WC run on Cs2TlSb (#44) finished: ΔHf = -0.48 eV/atom
r2SCAN meta-GGA run on MgHf4N5 (I4/m) finished: ΔHf = -1.93 eV/atom
r2SCAN meta-GGA run on Cd2Hg4Se3S3 (#1) (remark: doubtful) finished: ΔHf = -0.39 eV/atom
PET-OMat-S (machine-learned potential) run on Fe3Ni2 (Pmna) finished: ΔHf = 0.02 eV/atom
OFR2 run on ReMoVSe5Te (#8) (remark: doubtful: it includes the strain energy of another functional's geometry) finished: ΔHf = -0.57 eV/atom
r2SCAN meta-GGA run on LaYGa2O6 (R32) finished: ΔHf = -2.94 eV/atom
PET-OMAD-S (machine-learned potential) run on SrInSn4 (#71) finished: ΔHf = -0.32 eV/atom
MACE-MPA-0 (machine-learned potential) run on MoPt2SeS4Te (#1) (remark: doubtful: it includes the strain energy of another functional's geometry) finished: ΔHf = -0.32 eV/atom
GGA-PBEsol run on AgNbS3 (Cmcm) finished: ΔHf = -0.75 eV/atom
r2SCAN meta-GGA run on Al2AsBi (I-42d) finished: ΔHf = -0.29 eV/atom
GGA-PBEsol run on Fe5Al3 (#65) finished: ΔHf = -0.28 eV/atom
r2SCAN meta-GGA run on BaMgCuAs2 (#119) finished: ΔHf = -0.82 eV/atom